Q: What does PBE0-D3(BJ)//ωB97X-D3(BJ) give for the gas-phase dissociative ionization e⁻ + AlMe(PH3) → Al(PH3) + CH3⁺ + 2 e⁻ (remark: not checked against measurements)?
A: The thermochemical threshold energy at 0 K is 12.65 eV.

Q: What does r²SCAN-D4//ωB97X-D3(BJ) give for the gas-phase dissociative ionization e⁻ + MoMeF5 → MoMeF4 + F⁺ + 2 e⁻ (remark: not checked against measurements)?
A: The thermochemical threshold energy at 0 K is 21.16 eV.

Task: estimate the B2GP-PLYP-D3(BJ)//ωB97X-D3(BJ) result for the reaction PO2F(g) + e⁻ → PO2⁻(g) + F(g) (remark: not checked against measurements).
Answer: thermochemical threshold energy at 0 K 1.74 eV

Q: What does r²SCAN-D4//ωB97X-D3(BJ) give for the gas-phase dissociative ionization e⁻ + Ga(allyl)3 → Ga(allyl)2⁺ + allyl + 2 e⁻ (remark: not checked against measurements)?
A: The thermochemical threshold energy at 0 K is 8.15 eV.

Q: What does B2GP-PLYP-D3(BJ)//ωB97X-D3(BJ) give for electron-impact ion-pair formation from gas-phase IrO2F2 giving IrOF2⁺ and O⁻ (remark: not checked against measurements; spin-contaminated)?
A: The thermochemical threshold energy at 0 K is 12.02 eV.

Q: What does ωB97M-V//ωB97X-D3(BJ) give for electron-impact ion-pair formation from gas-phase SnBr2I giving SnBrI⁺ and Br⁻ (remark: not checked against measurements)?
A: The thermochemical threshold energy at 0 K is 7.28 eV.

Q: What does B2GP-PLYP-D3(BJ)//ωB97X-D3(BJ) give for the gas-phase dissociative ionization e⁻ + SH(NEtMe) → SH + NEtMe⁺ (rearranged) + 2 e⁻ (remark: not checked against measurements)?
A: The thermochemical threshold energy at 0 K is 7.60 eV.

Q: What does PBE0-D3(BJ)//ωB97X-D3(BJ) give for the gas-phase ion-pair formation e⁻ + MgH(OMe) → Mg(OMe)⁺ + H⁻ + e⁻ (remark: not checked against measurements)?
A: The thermochemical threshold energy at 0 K is 9.70 eV.